Computed values

At the DFT-PBEsol level, silver tungstate (Ag2WO4) (space group Fd-3m) shows an average high-frequency dielectric constant of 5.067 and a lowest zone-center optical phonon frequency (negative if imaginary) of 45.59 1/cm.